Relaxed structures from a DFT study of these cases:
- Ti on Si's site with added H near the interface of HfO2/SiO2 on Si0.75Ge0.25(001) strained to Si
- Ti on Si's site near the interface of HfO2/SiO2 on Si0.75Ge0.25(001) strained to Si

They can include metastable forms and reference structures, such as a clean host or a free molecule. Learned potentials proposed many of the starting structures, and made any amorphous part.

A periodic cell (Ge22H4Hf33O130Si99Ti, charge -2), relaxed in HSE06:
289
Lattice="10.8885 0 0 0 10.8885 0 1.0626 -0.3853 38.1647" pbc="T T T"
O 2.844 2.759 0.056
O 8.32 8.126 0.111
Si 4.044 3.857 0.229
Si 9.478 9.266 0.213
Si 1.603 1.742 0.34
Si 2.004 7.067 0.304
Si 4.072 9.388 0.285
Si 7.209 6.984 0.416
Si 7.497 1.796 0.502
Si 9.134 3.559 0.501
Si 0.249 8.139 1.504
Si 8.513 0.046 1.637
Ge 2.834 0.054 1.553
Si 5.674 2.772 1.602
Si 3.068 5.506 1.637
Ge 5.59 8.184 1.639
Ge 8.306 5.388 1.742
Ge 0.07 2.754 1.768
Si 4.306 1.381 2.936
Ge 1.56 4.214 3.001
Si 9.817 6.79 2.962
Si 1.52 9.519 2.974
Ge 7.025 9.616 2.979
Si 6.908 4.08 3.126
Si 4.336 6.8 3.111
Si 9.767 1.286 3.172
Ge 8.412 8.157 4.348
Si 5.622 0.055 4.369
Ge 2.942 2.736 4.351
Si 8.34 2.708 4.411
Si 0.203 5.51 4.436
Si 2.914 8.197 4.364
Si 5.652 5.462 4.503
Si 0.262 10.841 4.467
Si 4.286 9.563 5.745
Si 1.596 1.366 5.79
Si 6.987 1.366 5.76
Si 4.262 4.107 5.786
Si 9.722 4.094 5.759
Si 7.044 6.816 5.805
Si 1.569 6.856 5.756
Si 9.751 9.519 5.779
Ge 8.373 0.002 7.148
Si 0.205 2.734 7.111
Ge 5.618 2.72 7.143
Si 5.66 8.199 7.106
Si 2.968 0.046 7.158
Ge 2.907 5.488 7.165
Si 8.411 5.475 7.163
Ge 11.078 8.15 7.182
Si 9.783 1.379 8.51
Si 1.503 4.103 8.509
Ge 7.005 4.128 8.534
Si 4.328 6.868 8.508
Si 7.006 9.496 8.523
Si 4.292 1.365 8.574
Si 9.724 6.796 8.604
Ge 1.58 9.574 8.556
Si 2.919 2.808 9.838
Si 5.71 -0.008 9.873
Si 11.063 0.016 9.931
Ge 8.376 2.682 9.919
Si 5.625 5.514 9.884
Si 8.361 8.18 9.949
Si 11.094 5.444 9.955
Ge 2.975 8.182 9.978
Si 1.601 1.403 11.152
Si 4.261 4.171 11.216
Si 7.014 1.288 11.315
Si 9.699 4.1 11.287
Si 6.986 6.811 11.287
Si 4.402 9.583 11.296
Si 1.554 6.812 11.35
Si 9.704 9.548 11.366
Ge 11.069 2.653 12.544
Ge 3.054 0.17 12.563
Ti 5.627 2.741 12.734
Ge 8.32 5.446 12.714
Si 3 5.521 12.666
Ge 5.691 8.181 12.746
Si 11.104 8.195 12.705
Si 8.321 -0.006 12.782
Ge 1.62 4.041 13.869
Si 1.684 9.626 13.874
Si 9.749 1.33 14.059
Si 9.746 6.828 14.087
Si 4.255 6.865 14.168
Si 4.344 1.285 14.305
Si 7.025 4.127 14.3
Ge 7.037 9.53 14.338
Si 10.984 5.205 15.222
Si 0.523 0.184 15.294
Si 2.609 2.441 15.278
Si 3.248 8.69 15.342
Si 8.784 3.023 15.361
Si 5.9 5.805 15.489
Si 5.04 10.286 15.489
Si 8.261 7.868 15.627
O 1.431 1.438 15.826
O 9.956 4.074 15.884
O 7.007 6.899 15.999
H 0.858 5.859 16.313
O 3.017 3.314 16.603
O 8.247 2.219 16.701
O 11.184 10.207 16.691
O 2.447 8.577 16.824
O 5.134 5.43 16.899
H 5.315 10.584 16.928
O 8.939 8.114 17.128
Si 1.28 9.344 17.653
Si 2.588 3.397 18.139
O 6.478 3.541 18.096
Si 7.878 2.733 18.171
O 10.048 5.939 18.182
O 1.075 3.999 18.306
Si 5.318 4.652 18.275
Si 9.801 7.528 18.36
O 11.227 8.279 18.439
O 9.213 3.508 18.72
O 2.679 1.929 18.792
O 3.835 4.221 18.809
Si 10.502 4.518 18.817
O 1.989 10.269 18.797
O 7.488 1.506 19.136
O 5.944 5.566 19.471
Si 2.06 0.742 19.658
O 9.011 7.747 19.806
O 11.436 1.226 20.04
O 6.658 10.077 20.141
Si 7.527 0.548 20.408
O 10.707 4.768 20.402
O 9.111 0.233 20.644
O 2.902 0.557 21.029
Si 6.359 5.176 20.976
Si 10.387 1.012 21.213
O 7.796 4.533 21.298
Si 9.182 7.974 21.394
Hf 5.985 8.782 21.436
O 5.255 4.15 21.612
O 6.342 6.645 21.689
O 7.054 1.21 21.798
O 3.227 5.756 21.846
O 10.326 8.939 21.819
Hf 9.699 4.454 21.981
O 10.033 2.4 22.058
O 4.142 8.224 22.067
O 7.824 8.537 22.204
O 2.823 3.146 22.338
O 9.305 6.566 22.255
O 1.544 7.706 22.322
Si 3.863 4.362 22.36
O 11.051 0.274 22.5
Si 3.001 7.186 22.544
O 5.42 10.234 22.733
Hf 3.112 1.029 22.924
O 11.256 4.795 23.324
Hf 0.688 9.235 23.302
Hf 7.556 6.616 23.487
O 2.588 9.955 23.454
Hf 6.568 0.836 23.676
O 4.875 1.919 23.723
O 1.572 1.814 23.895
O 3.822 4.586 24.019
O 6.447 4.992 23.999
Hf 10.423 1.54 24.104
O 8.833 4.859 24.128
O 8.394 1.979 24.165
O 3.329 7.198 24.216
O 5.862 7.589 24.23
Hf 1.824 3.822 24.343
Hf 4.437 9.183 24.284
O 11.445 7.827 24.832
Hf 10.405 6.031 24.888
O 8.705 7.435 24.947
O 10.624 10.609 24.898
O 6.206 10.142 25.055
O 3.702 0.321 25.239
Hf 7.481 3.597 25.178
Hf 5.023 5.906 25.159
O 10.986 3.052 25.425
O 1.354 5.479 25.622
O 6.555 1.668 25.684
Hf 4.513 2.178 25.85
O 2.693 3.003 26.065
O 5.567 3.998 26.11
Hf 2.139 7.309 26.175
O 3.693 8.761 26.19
O 6.68 6.26 26.498
O 3.734 6.015 26.676
O 8.592 9.763 26.685
O 9.772 5.994 26.768
Hf 6.799 -0.249 26.912
Hf 8.283 7.577 26.942
O 1.445 0.762 27.024
O 1.267 9.113 27.038
Hf 10.512 10.418 26.95
O 7.971 3.746 27.073
Hf 3.013 10.461 27.071
O 9.919 1.446 27.211
Hf 0.924 2.7 27.321
O 4.689 0.902 27.511
O 6.497 8.811 27.723
Hf 6.496 4.91 28.06
O 1.929 6.895 28.233
O 9.96 7.93 28.181
O 7.251 1.134 28.342
O 10.373 3.906 28.36
Hf 8.859 2.491 28.539
O 2.223 3.781 28.484
O 4.887 3.694 28.654
Hf 3.369 5.459 28.659
O 8.012 6.164 28.709
Hf 9.944 5.85 28.902
O 5.204 6.397 29.009
O 2.757 9.709 29.041
O 10.608 10.32 29.032
Hf 0.817 8.501 29.138
Hf 5.58 1.877 29.35
O 0.909 1.86 29.519
Hf 5.756 8.329 29.547
O 7.284 3.456 29.567
O 5.396 10.48 29.807
O 3.716 1.5 30.05
O 11.051 6.925 30.268
O 9.257 1.863 30.426
Hf 2.345 2.962 30.361
O 2.878 5.097 30.54
O 7.367 8.204 30.53
Hf 10.881 0.475 30.742
Hf 3.603 10.361 30.684
O 9.531 4.637 30.909
O 0.882 9.345 31.046
O 4.404 8.477 31.054
O 5.84 2.488 31.396
Hf 7.915 3.229 31.557
O 1.935 0.831 31.755
O 1.05 3.67 31.821
Si 10.569 4.478 32.125
Si 7.704 8.394 32.096
O 3.496 3.373 32.218
O 7.062 4.915 32.235
O 9.162 7.831 32.349
Hf 11.151 7.85 32.306
O 9.866 0.088 32.432
O 2.387 7.199 32.414
O 7.458 9.938 32.472
Hf 2.503 5.172 32.621
Si 4.818 2.585 32.667
O 7.797 1.689 32.777
O 11.231 5.794 32.77
O 6.498 7.579 32.91
O 3.201 9.825 32.854
O 4.241 1.099 33.015
Si 8.398 0.235 33.082
Si 2.731 0.459 33.146
O 4.725 5.941 33.097
Hf 4.045 7.938 33.122
O 9.757 3.569 33.227
Si 6.373 5.928 33.25
O 5.422 3.293 34
O 11.172 8.706 34.087
O 1.908 0.769 34.457
O 2.441 5.192 34.574
O 8.248 0.051 34.699
O 7.182 5.831 34.656
Si 9.973 3.414 34.894
O 3.409 7.598 34.967
O 11.502 2.865 35.214
O 8.78 2.478 35.402
O 9.619 4.891 35.42
O 9.255 7.445 35.385
O 3.476 2.515 35.461
Si 5.101 2.774 35.535
Si 10.746 8.124 35.527
O 6.184 1.546 35.648
Si 1.947 1.937 35.596
Si 8.479 6.045 35.628
Si 2.436 6.438 35.604
Si 7.795 1.22 35.72
O 11.815 6.961 35.853
O 5.434 3.769 36.773
O 10.812 9.19 36.769
O 1.865 1.241 37.043
O 2.838 5.87 37.065
O 7.862 5.979 37.116
O 8.116 0.76 37.213
H 5.782 9.571 37.236
H 10.67 3.591 37.331
O 4.021 7.908 37.96

A periodic cell (Ge22H5Hf33O130Si99Ti, charge -4, net moment 1 μB), relaxed in r2SCAN:
290
Lattice="10.8885 0 0 0 10.8885 0 1.0626 -0.3853 38.1647" pbc="T T T"
O 2.85 2.774 0.087
O 8.317 8.135 0.14
Si 4.055 3.874 0.228
Si 9.484 9.27 0.213
Si 1.608 1.751 0.344
Si 2.01 7.059 0.294
Si 4.083 9.392 0.293
Si 7.211 6.981 0.42
Si 7.508 1.798 0.488
Si 9.152 3.568 0.497
Si 0.257 8.139 1.502
Ge 2.843 0.061 1.554
Si 8.523 0.055 1.643
Si 5.688 2.78 1.599
Si 3.075 5.513 1.647
Ge 5.599 8.185 1.648
Ge 8.315 5.389 1.745
Ge 0.079 2.757 1.778
Si 4.314 1.39 2.939
Ge 1.568 4.218 3.009
Si 9.822 6.795 2.968
Si 1.529 9.523 2.974
Ge 7.033 9.621 2.983
Si 6.918 4.085 3.132
Si 4.339 6.809 3.121
Si 9.772 1.295 3.183
Si 5.629 0.06 4.376
Ge 2.95 2.743 4.362
Si 8.345 2.714 4.426
Si 0.21 5.515 4.444
Si 2.917 8.206 4.377
Ge 8.417 8.162 4.358
Si 0.27 -0.042 4.474
Si 5.657 5.466 4.511
Si 1.604 1.373 5.801
Si 6.991 1.372 5.774
Si 4.268 4.112 5.803
Si 9.727 4.101 5.775
Si 7.047 6.819 5.816
Si 1.574 6.862 5.77
Si 9.758 9.523 5.788
Si 4.292 9.57 5.76
Si 0.213 2.74 7.13
Si 5.664 8.2 7.125
Ge 8.379 0.005 7.159
Si 2.977 0.054 7.175
Ge 5.624 2.725 7.164
Ge 2.912 5.493 7.181
Si 8.411 5.476 7.18
Ge 11.082 8.156 7.196
Si 9.788 1.377 8.527
Si 1.508 4.112 8.53
Si 4.327 6.872 8.531
Si 7.019 9.495 8.536
Si 4.301 1.373 8.599
Ge 7.01 4.13 8.559
Si 9.726 6.801 8.616
Ge 1.586 9.581 8.567
Si 5.723 -0.015 9.887
Si 11.068 0.013 9.949
Ge 8.387 2.681 9.935
Si 2.922 2.823 9.859
Si 5.623 5.518 9.909
Si 11.091 5.455 9.972
Ge 2.971 8.191 9.994
Si 8.371 8.185 9.967
H 5.624 2.685 10.931
Si 1.599 1.414 11.165
Si 7.012 1.296 11.327
Si 9.696 4.108 11.304
Si 4.269 4.174 11.257
Si 6.99 6.821 11.306
Si 4.403 9.587 11.312
Si 1.54 6.832 11.365
Si 9.712 9.545 11.388
Ge 3.053 0.178 12.575
Ge 11.065 2.66 12.56
Ti 5.635 2.741 12.689
Si 2.979 5.549 12.657
Ge 8.322 5.456 12.737
Si 11.098 8.203 12.719
Si 8.335 -0.019 12.774
Ge 5.692 8.185 12.769
Ge 1.615 4.061 13.869
Si 1.682 9.635 13.877
Si 9.743 1.326 14.063
Si 9.748 6.839 14.108
Si 4.242 6.864 14.179
Si 4.341 1.304 14.312
Si 7.013 4.129 14.304
Ge 7.046 9.541 14.354
Si 10.989 5.21 15.238
Si 0.521 0.189 15.302
Si 2.604 2.469 15.284
Si 3.244 8.696 15.348
Si 8.771 3.021 15.363
Si 5.882 5.799 15.507
Si 5.037 10.306 15.497
Si 8.259 7.873 15.651
O 1.432 1.448 15.823
O 9.956 4.068 15.869
O 6.995 6.903 15.987
H 0.876 5.856 16.323
O 3.002 3.358 16.593
O 8.223 2.22 16.689
O 11.172 10.197 16.679
O 2.426 8.56 16.806
O 5.123 5.437 16.914
H 5.315 10.61 16.933
O 8.928 8.112 17.144
Si 1.269 9.334 17.659
Si 2.583 3.402 18.147
O 6.48 3.562 18.087
Si 7.867 2.727 18.178
O 10.035 5.923 18.156
O 1.067 4.001 18.306
Si 5.318 4.671 18.311
Si 9.788 7.51 18.388
O 11.219 8.263 18.429
O 2.681 1.911 18.735
O 9.219 3.487 18.698
O 3.832 4.217 18.815
Si 10.491 4.515 18.839
O 1.993 10.27 18.762
O 7.471 1.479 19.1
O 5.933 5.594 19.491
Si 2.073 0.738 19.646
O 9.006 7.721 19.817
O 0.56 1.224 20.008
O 6.658 10.047 20.093
Si 7.544 0.499 20.371
O 10.681 4.78 20.41
O 9.138 0.194 20.558
O 2.933 0.548 20.989
Si 6.334 5.194 21.013
Si 10.392 0.982 21.184
O 7.776 4.514 21.243
Si 9.172 7.965 21.422
O 4.087 8.151 21.383
Hf 5.918 8.828 21.45
O 5.247 4.124 21.602
O 3.201 5.716 21.733
O 7.088 1.174 21.753
O 6.315 6.64 21.76
O 10.35 8.908 21.805
O 10.01 2.374 22
Hf 9.648 4.423 21.99
O 7.82 8.53 22.206
O 2.794 3.129 22.292
Si 3.828 4.354 22.316
O 9.297 6.545 22.264
Si 3.12 7.236 22.308
O 1.619 7.728 22.251
O 11.052 0.246 22.468
O 5.304 10.241 22.743
Hf 3.161 0.957 22.913
O 11.224 4.759 23.279
Hf 0.768 9.194 23.276
Hf 7.554 6.669 23.53
O 2.633 9.952 23.453
Hf 6.59 0.884 23.65
O 4.867 1.948 23.674
O 1.592 1.765 23.873
O 3.614 7.25 23.909
O 3.791 4.586 23.982
O 6.409 5.038 23.99
Hf 10.428 1.509 24.083
O 8.395 2.018 24.132
O 8.803 4.853 24.115
Hf 1.811 3.791 24.27
O 5.978 7.684 24.366
Hf 4.61 9.293 24.565
Hf 10.392 6.006 24.846
O 11.454 7.8 24.787
O 6.515 10.195 24.934
O 10.654 10.61 24.906
O 8.767 7.437 24.954
Hf 4.963 5.964 25.1
O 3.771 0.344 25.242
Hf 7.433 3.616 25.17
O 10.978 3.02 25.388
O 1.353 5.439 25.545
O 6.509 1.735 25.643
Hf 4.476 2.239 25.815
O 2.655 3.048 26.034
O 3.36 8.662 26.04
O 5.522 4.051 26.113
Hf 1.965 7.248 26.277
O 6.7 6.266 26.479
O 3.681 6.064 26.661
O 8.603 9.73 26.712
O 9.88 6.008 26.769
Hf 8.316 7.618 26.949
Hf 10.465 10.409 26.941
Hf 6.575 10.604 26.9
O 1.532 0.756 27.075
O 7.966 3.741 27.056
O 1.152 9.067 27.128
Hf 3.114 10.382 27.072
O 9.953 1.452 27.207
Hf 0.939 2.663 27.279
O 4.679 1.099 27.526
O 6.652 8.71 27.774
Hf 6.498 4.95 28.024
O 7.236 1.122 28.326
O 1.805 6.797 28.296
O 9.917 7.898 28.277
O 10.372 3.875 28.371
Hf 8.833 2.463 28.503
O 2.232 3.74 28.491
Hf 3.374 5.43 28.646
O 4.872 3.773 28.684
O 8.039 6.098 28.72
Hf 9.973 5.825 28.901
O 5.182 6.425 28.99
O 2.754 9.642 29.054
O 10.56 10.324 29.074
Hf 11.655 8.508 29.174
Hf 5.571 1.913 29.281
Hf 5.776 8.329 29.515
O 0.901 1.846 29.568
O 7.265 3.449 29.551
O 5.383 10.454 29.737
O 3.734 1.488 30.088
O 11.02 6.922 30.349
O 9.227 1.861 30.432
Hf 2.347 2.937 30.362
O 2.878 5.108 30.547
O 7.354 8.15 30.57
Hf 10.856 0.484 30.749
Hf 3.605 10.341 30.661
O 9.517 4.628 30.933
O 4.432 8.481 31.09
O 0.876 9.359 31.089
O 5.831 2.512 31.399
Hf 7.892 3.225 31.515
O 1.943 0.838 31.78
O 1.047 3.678 31.829
Si 10.56 4.476 32.141
Si 7.68 8.401 32.121
O 7.076 4.93 32.241
O 3.483 3.372 32.252
Hf 11.132 7.844 32.301
O 2.375 7.202 32.425
O 9.141 7.861 32.429
O 9.853 0.106 32.473
O 7.426 9.959 32.464
Hf 2.487 5.172 32.601
Si 4.823 2.598 32.67
O 7.774 1.716 32.81
O 11.21 5.787 32.82
O 3.218 9.829 32.885
O 6.485 7.592 32.971
Si 8.371 0.252 33.08
O 4.26 1.121 33.082
O 4.72 5.93 33.103
Hf 4.047 7.94 33.1
Si 2.751 0.465 33.153
O 9.767 3.552 33.254
Si 6.367 5.928 33.254
O 5.43 3.32 34.013
O 11.2 8.702 34.112
O 1.928 0.768 34.48
O 2.435 5.177 34.58
O 8.216 0.047 34.707
O 7.18 5.814 34.675
Si 9.975 3.411 34.898
O 3.412 7.597 34.984
O 11.502 2.865 35.25
O 8.787 2.479 35.449
O 9.26 7.443 35.422
O 3.477 2.542 35.505
Si 5.102 2.802 35.533
O 9.626 4.886 35.455
Si 10.761 8.114 35.531
Si 1.954 1.944 35.598
Si 8.481 6.038 35.629
Si 2.442 6.429 35.594
Si 7.786 1.222 35.722
O 6.178 1.568 35.691
O 11.821 6.951 35.907
O 5.436 3.8 36.784
O 10.814 9.194 36.78
O 1.866 1.248 37.061
O 2.86 5.854 37.067
O 7.86 5.974 37.132
O 8.112 0.739 37.222
H 5.799 9.575 37.249
H 10.722 3.625 37.351
O 4.033 7.91 37.976

A periodic cell (Ge22H5Hf33O130Si99Ti, charge -4, net moment 1 μB), relaxed in r2SCAN:
290
Lattice="10.8885 0 0 0 10.8885 0 1.0626 -0.3853 38.1647" pbc="T T T"
O 2.837 2.784 0.091
O 8.306 8.142 0.141
Si 4.045 3.88 0.244
Si 9.476 9.274 0.226
Si 2.005 7.064 0.309
Si 4.078 9.395 0.304
Si 1.601 1.755 0.353
Si 7.203 6.987 0.431
Si 7.505 1.803 0.513
Si 9.142 3.565 0.518
Si 0.247 8.14 1.506
Ge 2.833 0.064 1.556
Si 5.675 2.786 1.605
Si 8.523 0.058 1.654
Si 3.072 5.521 1.658
Ge 5.591 8.19 1.655
Ge 0.071 2.754 1.789
Ge 8.301 5.392 1.75
Si 4.302 1.391 2.941
Ge 1.56 4.221 3.018
Si 9.813 6.794 2.97
Si 1.518 9.524 2.975
Ge 7.026 9.626 2.994
Si 6.901 4.093 3.138
Si 4.332 6.82 3.132
Si 9.771 1.292 3.199
Si 5.609 0.061 4.374
Ge 2.941 2.74 4.362
Si 8.331 2.715 4.407
Si 0.195 5.517 4.442
Si 2.904 8.213 4.369
Ge 8.41 8.159 4.355
Si 5.644 5.478 4.505
Si 0.272 10.84 4.468
Si 1.597 1.368 5.803
Si 6.971 1.381 5.758
Si 4.258 4.121 5.791
Si 9.708 4.1 5.761
Si 7.04 6.821 5.814
Si 1.559 6.869 5.759
Si 9.754 9.521 5.777
Si 4.275 9.572 5.76
Ge 8.359 0.008 7.123
Ge 5.623 2.746 7.144
Si 11.071 2.722 7.102
Si 5.637 8.188 7.108
Si 2.971 0.06 7.177
Ge 2.899 5.497 7.158
Si 8.406 5.479 7.163
Ge 11.071 8.156 7.182
Si 9.746 1.377 8.508
Si 1.48 4.106 8.487
Ge 7.004 4.14 8.549
Si 4.316 6.852 8.526
Si 7.013 9.483 8.499
Si 4.322 1.385 8.575
Si 9.723 6.798 8.602
Ge 1.573 9.581 8.552
Si 2.901 2.871 9.833
Si 5.767 -0.024 9.867
Si 11.034 0.013 9.906
Ge 8.345 2.668 9.93
Si 11.089 5.442 9.946
Si 5.59 5.482 9.91
Si 8.35 8.176 9.937
Ge 2.973 8.199 9.967
Si 1.536 1.428 11.127
Si 4.34 4.105 11.32
Si 9.682 4.098 11.271
Si 1.567 6.798 11.328
Si 6.952 6.823 11.273
Si 4.409 9.579 11.309
Si 9.677 9.551 11.35
Si 6.971 1.376 11.402
Ti 4.509 1.59 11.461
Ge 2.845 0.047 12.601
Ge 11.056 2.681 12.556
Ge 8.293 5.449 12.672
Si 3.003 5.504 12.656
Si 11.043 8.136 12.661
Si 8.305 -0.005 12.772
Ge 5.691 8.187 12.77
H 6.138 3.198 13.652
Ge 1.606 4.061 13.881
Si 1.573 9.51 13.907
Si 4.36 1.371 14.029
Si 9.754 1.317 14.054
Si 9.702 6.807 14.075
Si 4.227 6.872 14.174
Si 7.056 4.177 14.296
Ge 7.024 9.554 14.359
Si 2.667 2.441 15.208
Si 10.962 5.211 15.222
Si 0.522 0.167 15.305
Si 3.247 8.716 15.343
Si 8.771 2.986 15.36
Si 4.983 10.414 15.359
Si 5.845 5.803 15.502
Si 8.249 7.865 15.636
O 1.535 1.37 15.749
O 9.925 4.067 15.849
O 7.005 6.863 15.957
H 0.828 5.877 16.308
O 3.056 3.277 16.559
O 8.215 2.189 16.679
O 11.177 10.219 16.709
H 5.211 -0.09 16.785
O 2.45 8.598 16.812
O 5.108 5.44 16.913
O 8.932 8.08 17.124
Si 1.275 9.337 17.675
O 6.494 3.568 18.05
Si 2.596 3.358 18.104
Si 7.868 2.714 18.17
O 1.078 3.971 18.244
O 10.043 5.898 18.152
Si 5.317 4.656 18.302
Si 9.794 7.486 18.375
O 11.227 8.235 18.4
O 2.675 1.879 18.721
O 9.233 3.461 18.669
O 3.833 4.183 18.786
Si 10.511 4.484 18.818
O 1.98 10.248 18.806
O 7.452 1.482 19.101
O 5.926 5.572 19.487
Si 2.072 0.731 19.668
O 9.013 7.713 19.799
O 0.563 1.23 20.026
O 6.653 10.049 20.103
Si 7.538 0.503 20.376
O 10.71 4.732 20.388
O 9.135 0.205 20.547
O 2.939 0.554 21.004
Si 6.346 5.187 21.01
Si 10.384 0.985 21.193
O 7.792 4.51 21.224
Si 9.185 7.964 21.405
O 4.096 8.151 21.407
Hf 5.924 8.832 21.47
O 5.262 4.121 21.61
O 3.22 5.715 21.745
O 6.334 6.638 21.746
O 7.091 1.179 21.758
O 10.373 8.901 21.773
O 10.007 2.377 22.007
Hf 9.667 4.426 21.981
O 9.308 6.543 22.244
O 7.838 8.532 22.197
O 2.808 3.128 22.303
Si 3.845 4.351 22.329
Si 3.127 7.232 22.327
O 1.625 7.718 22.262
O 11.028 0.239 22.478
O 5.304 10.253 22.752
Hf 3.173 0.955 22.933
O 11.236 4.762 23.275
Hf 0.766 9.191 23.275
Hf 7.568 6.668 23.523
O 2.626 9.952 23.46
Hf 6.597 0.89 23.66
O 4.878 1.957 23.684
O 1.591 1.764 23.87
O 3.612 7.248 23.93
O 3.803 4.586 23.993
O 6.42 5.043 23.99
Hf 10.431 1.508 24.095
O 8.399 2.019 24.139
O 8.814 4.853 24.106
Hf 1.818 3.79 24.274
O 5.986 7.689 24.345
Hf 4.622 9.299 24.578
O 11.456 7.799 24.788
Hf 10.4 6.003 24.853
O 6.526 10.198 24.939
O 10.658 10.608 24.913
O 8.772 7.435 24.953
Hf 4.974 5.969 25.106
O 3.775 0.352 25.24
Hf 7.442 3.62 25.174
O 10.985 3.026 25.392
O 1.362 5.44 25.547
O 6.517 1.738 25.653
Hf 4.485 2.246 25.824
O 2.661 3.046 26.037
O 5.532 4.056 26.114
O 3.373 8.666 26.052
Hf 1.976 7.251 26.276
O 6.702 6.275 26.481
O 3.69 6.064 26.664
O 8.607 9.731 26.716
O 9.882 6.007 26.772
Hf 10.472 10.41 26.95
Hf 6.583 10.607 26.907
Hf 8.321 7.621 26.952
O 1.536 0.758 27.076
O 7.974 3.748 27.059
O 1.16 9.069 27.13
Hf 3.119 10.387 27.079
O 9.957 1.455 27.21
Hf 0.945 2.665 27.287
O 4.684 1.099 27.53
O 6.653 8.714 27.779
Hf 6.504 4.954 28.028
O 7.241 1.127 28.332
O 1.813 6.799 28.295
O 9.925 7.9 28.277
O 10.378 3.88 28.375
Hf 8.839 2.467 28.51
O 2.24 3.741 28.495
O 4.88 3.774 28.682
Hf 3.378 5.432 28.652
O 8.044 6.107 28.721
Hf 9.978 5.829 28.909
O 5.189 6.426 28.995
O 2.761 9.646 29.057
O 10.566 10.326 29.078
Hf 11.663 8.51 29.178
Hf 5.578 1.918 29.29
Hf 5.783 8.331 29.526
O 0.906 1.849 29.569
O 7.272 3.455 29.555
O 5.388 10.455 29.739
O 3.74 1.492 30.091
O 9.234 1.865 30.435
Hf 2.35 2.94 30.37
O 11.027 6.926 30.351
O 2.883 5.108 30.551
O 7.361 8.158 30.577
Hf 3.61 10.344 30.668
Hf 10.862 0.486 30.757
O 9.524 4.633 30.938
O 4.437 8.485 31.095
O 0.883 9.362 31.093
O 5.835 2.518 31.404
Hf 7.898 3.23 31.524
O 1.947 0.844 31.782
O 1.05 3.681 31.835
Si 10.564 4.48 32.149
Si 7.687 8.404 32.13
O 7.078 4.934 32.245
O 3.488 3.375 32.257
Hf 11.139 7.85 32.312
O 2.381 7.206 32.43
O 9.148 7.862 32.432
O 9.858 0.111 32.479
O 7.434 9.961 32.476
Hf 2.493 5.175 32.611
Si 4.828 2.602 32.679
O 7.779 1.719 32.812
O 11.216 5.793 32.824
O 3.219 9.833 32.887
O 6.49 7.595 32.975
Si 8.378 0.257 33.092
O 4.265 1.122 33.082
O 4.723 5.934 33.108
Hf 4.05 7.944 33.112
Si 2.754 0.47 33.158
O 9.769 3.56 33.262
Si 6.37 5.931 33.262
O 5.432 3.323 34.022
O 11.198 8.709 34.119
O 1.93 0.775 34.482
O 2.441 5.183 34.587
O 8.221 0.057 34.718
O 7.181 5.816 34.681
Si 9.976 3.417 34.91
O 3.413 7.6 34.99
O 11.504 2.871 35.255
O 9.258 7.448 35.426
O 3.479 2.544 35.508
O 8.789 2.485 35.455
Si 5.104 2.806 35.546
O 9.627 4.892 35.462
Si 10.759 8.12 35.541
Si 1.955 1.948 35.607
Si 8.48 6.043 35.64
Si 2.442 6.433 35.606
Si 7.789 1.228 35.74
O 6.181 1.573 35.699
O 11.82 6.954 35.906
O 5.433 3.803 36.797
O 10.813 9.196 36.791
O 1.865 1.249 37.066
O 2.854 5.86 37.078
O 7.856 5.98 37.139
O 8.112 0.747 37.239
H 5.793 9.577 37.258
H 10.712 3.622 37.37
O 4.025 7.914 37.984
